At the r2SCAN+U ΔSCF, scaled to measurement level, tetragonal Ba2CaZrH2O4 [P4/mmm] (remark: in a strongly distorted host) shows an estimated lowest 4f→5d absorption energy of Ce³⁺ of 1.81 eV.
According to r2SCAN+rVV10, monoclinic Tl2HfO3 [P2_1] has a magnetization M of 0.00 μB per atom.
At the r²SCAN level, trigonal Mo3GaSi5 [P3_221] shows a D_calc of 6.76 g/cm3, a decomposition energy (negative if stable) of 20 meV atom⁻¹, a cohesion energy of 5.19 eV/atom and a Fermi-level density of states of 0.27 per eV per atom.
At the r²SCAN level, hexagonal Mg15Hf15VRuB64 [P6/mmm] shows a V/N of 9.7 A^3/atom.
According to r²SCAN, the alpha-Zr (0001) surface [P6_3/mmc] has a surface energy γ of 1.76 J/m2. In the lab, Zr (α (hcp), P63/mmc) shows a mean surface energy of 1.9 J/m².
At the PBEsol level, the tetragonal Ba2Bi (110) surface [I4/mmm] shows a surface energy γ of 0.47 J/m2.
At the r²SCAN level, the orthorhombic TaMo2Te5I (010) surface [Pmmn] shows an ionization potential (IP) of 4.74 eV.
At the PBEsol level, triclinic Mn2TiSi4O12 [P-1] (compare: mixture) shows a volume V from the PBE functional revised for solids (PBEsol) of 12.85 A^3/atom, an E_form at the PBEsol level of -2.524 eV/atom and a highest PBEsol on-site magnetic moment of 3.78 Bohr magnetons.
At the r²SCAN level, ZnBeO2 [Ia-3d] shows a calculated band gap of 2.63 eV.
According to r2SCAN+rVV10, triclinic C3H3N3S3 [P-1] has a calculated band gap of 2.18 eV.
At the r2SCANh level, monoclinic Li3In17N18 [Cm] shows a calculated direct gap E_g^dir of 0.79 eV, a D_calc of 6.64 g/cm3 and a decomposition energy (negative if stable) of 21 meV atom⁻¹.
At the r2SCAN+U level, triclinic Mn4Sb2O9 [P-1] shows a magnetization M of 0.00 μB per atom.